Calculated properties

Calculations on Ga_Hf defect near the interface between amorphous HfO2 and the amorphous InGaZnO4 beneath it (at a depth of 2.0 Å in amorphous HfO2 from interface 2, 6-fold coordinated by O) with HISS (remark: one site in one model; involves a charge at which the stack's own anions bond to each other; not converged with the cell's size; the same calculation in HSE06 missed its lab check) yield an ε(+1/-1) − E_VBM, a-InGaZnO4 of 2.08 eV. With TASK, we obtain for interstitial-type O defect near the boundary of non-crystalline Al2O3 on non-crystalline InGaZnO4 (4.1 Å into the amorphous InGaZnO4 from interface 2, bonded to 1 Ga + 1 O + 1 Zn at charge 0, bonded to 1 Al + 2 In + 1 Zn at charge -2) (remark: one site in one model; includes a wider rearrangement of the stack; not converged with the cell's size; its depth differs with its charge; the same calculation in HSE06 missed its lab check) an ε(0/-2) − E_VBM, a-InGaZnO4 of 0.41 eV. Calculations on near-interface N_O plus F in an a-SiO2/a-InGaZnO4 stack (1.3 Å into the a-InGaZnO4 from interface 1) with r2SCAN (remark: one site in one model; a metastable level in HSE06; the glass itself may hold the carrier; includes a wider rearrangement of the stack; its depth differs with its charge; the same calculation in HSE06 missed its lab check) yield an ε(0/-1) − E_VBM, a-InGaZnO4 of 0.61 eV.